Calculations on ThRb2F6 (P-62m, hexagonal) (at 300 K) with r2SCAN yield an a-axis lattice thermal conductivity of a single 100 nm grain of 1.1 W/m·K, an intragranular κ_lat along the b axis (grain size 100 nm) of 1.1 W/m·K and a c-axis lattice thermal conductivity of a single 100 nm grain of 2.8 W/m·K.
With HSE06 with spin–orbit coupling, we obtain for p-type transport in bismuth platinate pyrochlore a Seebeck coefficient (1e+18 cm⁻³ doping, 600 K) of 618 μV/K, a Seebeck coefficient (1e+19 cm⁻³ doping, 600 K) of 421 μV/K, a Seebeck coefficient (1e+20 cm⁻³ doping, 600 K) of 230 μV/K and a Seebeck coefficient (1e+21 cm⁻³ doping, 600 K) of 84 μV/K.
With r2SCAN+U, we obtain for CrZnP2O7 (P-1, triclinic) (remark: without LO-TO splitting) a highest phonon wavenumber at q = 0 (without LO–TO splitting) of 1178 cm⁻¹.
With r2SCAN, we obtain for alpha-Sn3Co a frequency-pressure slope of the highest phonon mode of 6.9 cm-1/GPa, a mode Grüneisen parameter γ of the highest optical phonon of 1.55 and a bulk modulus (K) of 47 GPa.